Calculations on the recoil ejection of Ru from the surface of Ru(0001), with a quarter layer of O in hcp hollows (2×2) (out-of-plane outward kick to Ru, recoil energy 9.66 eV, surface bonds 10 Ru-Ru and 1 Ru-O, 1.14 Å below the highest atom, 1.01 nm² cell, T 0 K, one MD run) with r²SCAN molecular dynamics yield an atomic-sphere magnetic moment of the Ru at t = 13.82 fs of 0.00 μ_B, an atomic-sphere magnetic moment of the Ru at t = 25.67 fs of 2.18 μ_B, an atomic-sphere magnetic moment of the Ru at t = 41.13 fs of 2.72 μ_B, an atomic-sphere magnetic moment of the Ru at t = 58.47 fs of 2.86 μ_B, an atomic-sphere magnetic moment of the Ru at t = 76.47 fs of 2.90 μ_B and an atomic-sphere magnetic moment of the Ru at t = 97.47 fs of 2.97 μ_B.